Calculated properties

At the transition-state theory on ωB97M-V//r²SCAN+rVV10 with a CCSD(T) cluster correction level, the etch step (*O)SiF3 + HCl(g) + H2O(g) → *OH + H2O(g) + SiClF3(g) (HCl breaking the last Si-O back bond, with H2O as the proton's relay; once the site has reacted with 2 HF) on amorphous SiO2 surface with 4.1 OH nm⁻² (at a site where one Si atom starts bonded to F at 1.56, F at 1.57, F at 1.57, O at 1.60 Å, 1.45 nm² cell) (remark: r2SCAN+rVV10 missed its lab check on barriers; one patch of a glass that a learned potential made; one site of one small amorphous model; the products lie above the transition state; the surface is metastable, as it has a lower form) shows a log10 of the rate constant of crossing the barrier in s⁻¹ (from the adsorbed state, 25 °C) of -6.8, a log10 of the rate constant of crossing the barrier in s⁻¹ (from the adsorbed state, 250 °C) of 1.2 and a log10 of the rate constant of crossing the barrier in s⁻¹ (from the adsorbed state, 600 °C) of 5.4.
At the transition-state theory on r²SCAN+rVV10 level, the reaction Si-H* + AlMe3 → Si-AlMe2* + CH4 (ligand exchange on a hydrogen-ended surface) on hydrogen-terminated Si(110) surface with one H atom bonded to each topmost Si (1.25 nm² cell) (remark: not checked against measurements) shows a log10 of the rate constant of crossing the barrier in s⁻¹ (from the adsorbed state, 300 °C) of 3.5 and a log10 of the rate constant of crossing the barrier in s⁻¹ (from the adsorbed state, 400 °C) of 4.9.